Simulation summary

Q: What does transition-state theory on rev-vdW-DF2//r2SCAN+rVV10 give for the etch step (*O)SiF3 + CHF3(g) → *OCHF2 + SiF4(g) (CHF3 breaking the last Si-O back bond; once the site has reacted with 2 HF) on α-cristobalite SiO2(101) surface with a coverage of 4.9 F/nm² (supercell cross-section 1.63 nm²) (remark: r2SCAN+rVV10 missed its lab check on barriers)?
A: The log10 reaction rate (s⁻¹ per free site, from gas, 1 Torr, 25 °C) is -37.8, the log10 reaction rate (s⁻¹ per free site, from gas, 1 Torr, 250 °C) is -21.2, the log10 reaction rate (s⁻¹ per free site, from gas, 1 Torr, 600 °C) is -12.2 and the base-10 logarithm of the first-order rate constant in s⁻¹ for reaction of the adsorbed reactant at 25 °C is -29.1.

Task: estimate the PBE0-D3(BJ)//ωB97X-D3(BJ) result for the gas-phase dissociation InH2Me → InH2 + CH3 (remark: not checked against measurements).
Answer: bond dissociation energy D_0 2.63 eV

Q: What does PBE0-D3(BJ)//ωB97X-D3(BJ) give for the gas-phase dissociation AlH(nPr) → Al(nPr) + H (remark: not checked against measurements)?
A: The bond dissociation energy D_0 is 2.06 eV.

Q: What does transition-state theory with Eckart tunneling on PBE0-D3(BJ)//ωB97X-D3(BJ) give for the gas-phase reaction SiCl(CH3)3 + Si(OH)(CH3)(OSiH3)2 → Si(CH3)(OSiH3)2(OSi(CH3)3) + HCl (second reactant: a molecular model of a silanol beside a methyl; surface modeled: a low-k organosilicate) (remark: not checked against measurements)?
A: The log₁₀ of the rate coefficient in cm³ molecule⁻¹ s⁻¹ at 100 °C in the high-pressure limit is -30.4, the log₁₀ of the rate coefficient in cm³ molecule⁻¹ s⁻¹ at 200 °C in the high-pressure limit is -27.6, the log₁₀ of the rate coefficient in cm³ molecule⁻¹ s⁻¹ at 300 °C in the high-pressure limit is -25.7 and the log₁₀ of the rate coefficient in cm³ molecule⁻¹ s⁻¹ at 400 °C in the high-pressure limit is -24.3.